Calculated properties

crystal, case, theory, remark, activation barrier (from the adsorbed state) [eV], transition-state energy (relative to the separated reactants) [eV], reverse barrier (from the adsorbed products) [eV], "overall barrier (largest rise from any state to a later one, desorption included) [eV]"
α-cristobalite SiO2(101) with 4.9 single silanols per nm², "reaction O-Ge(OMe)3* + H2O → O-Ge(OH)(OMe)2* + MeOH (co-reactant's ligand exchange; following O-H* + Ge(OMe)4 → O-Ge(OMe)3* + MeOH; the grafted Ge is bonded to one O of the surface), 1.63 nm² cell", rev-vdW-DF2//r2SCAN+rVV10, r2SCAN+rVV10 missed its lab check on barriers; a higher saddle may lie on the way, 0.79, 0.07, 0.66, 0.88